HISS gives Mn2CoS2O4 (Cm, No. 8) (uniaxial strain ε = -1.6% along [010]) (remark: doubtful: the k-mesh, or the interpolation on it, may be too coarse) a net magnetic moment μ of 0.70 μ_B/atom.
optB86b-vdW gives NiGeF4 (C2/c) (at 3 GPa) a net magnetic moment μ of 0.33 μ_B/atom.
rMS-RPBEl gives MgMnCoPt (F-43m, No. 216) a net magnetic moment μ of 1.24 μ_B/atom.
rev-vdW-DF2 gives Ge2Cu3ZnO6 (P4mm) (on the lattice of Ge2Sn3ZnO6) (remark: doubtful) a net magnetic moment μ of 0.05 μ_B/atom.
DFT-r2SCAN gives MoCoFe2 (P4/mmm) (remark: doubtful) a net magnetic moment μ of 0.66 μ_B/atom.
DFT-PBEsol gives manganese dioxide (Pnnm, No. 58) (+1.5% (001) biaxial strain) a net magnetic moment μ of 0.00 μ_B/atom.
MVS gives GdPdSn (P-62m) a net magnetic moment μ of 2.42 μ_B/atom.
MN15 predicts that CsCrTe2 (R3m, No. 160) (at 2 gigapascals) has a net magnetic moment μ of 0.75 μ_B/atom.
DFT-r2SCAN gives CrCo2NiN (P4/mmm, No. 123) a net magnetic moment μ of 1.17 μ_B/atom.
DFT-HSE06 predicts that MoPt2Se6 (C2/m, No. 12) has a net magnetic moment μ of 0.24 μ_B/atom.
DFT-PBEsol predicts that cobalt (Fm-3m, No. 225) (noncoplanar tetrahedral spin state) has a net magnetic moment μ of 0.00 μ_B/atom. As measured, Co (fcc, Fm-3m) has a saturation moment per atom of 1.7 μB (approximate value).
LMBJ gives double perovskite La2CoPtO6 (FM state) a net magnetic moment μ of 0.30 μ_B/atom.